Simulation summary

bridgmanite (magnesium metasilicate) [Pnma]; DFT-LDA; theoretical widest DOS gap near the Fermi level E_F 6.054 eV; theoretical gap between the highest occupied and lowest unoccupied levels 6.054 eV; vs observed: MgSiO3 (enstatite, Pbca): band gap = 8.8 eV (300 K, normal-incidence specular reflectance)
In2AsPS6 [Imm2]; DFT (PBEsol); mean atomic volume 23 Å3/atom
theta-tantalum mononitride, point defect As_Ta, 1 in 18; DFT (PBEsol); ΔE_sub 4.9 eV
AgBa2O6I [R-3]; HSE06 hybrid DFT; theoretical widest DOS gap near the Fermi level E_F 1.940 eV; theoretical gap between the highest occupied and lowest unoccupied levels 1.940 eV
W3Cr2Sc [Cm]; PET-OMat-S (machine-learned potential); Hill-averaged shear modulus G_H 77.44 GPa; modulus of elasticity (Hill average) 206.5 GPa; max. Γ phonon freq. (computed cell) 306.3 1/cm; mixing enthalpy with respect to C2/m ScCr5 and C2/m ScW5 -3.612 meV atom⁻¹; ν_H 0.333; polycrystalline longitudinal sound velocity 4.929 km/s
GaPt5P [P4/mmm], point defect Ga_Pt^0 (11-fold site), 28-atom cell; HSE06 hybrid DFT; DOS near E_F (about ±0.4 eV) 0.256 states/eV per atom
ZnCd2MgS4 [R3m], (11-20) facet, 6.0 Å film; HSE06 hybrid DFT; theoretical E_g^dir 3.198 eV
Al2Zr3HfC2 [P3m1], point defect Vac_Al^0 (next to 6 Al and 6 Zr), 32-atom cell, from the pure elements; PET-OMAD-S (machine-learned potential); defect formation energy 2.3 eV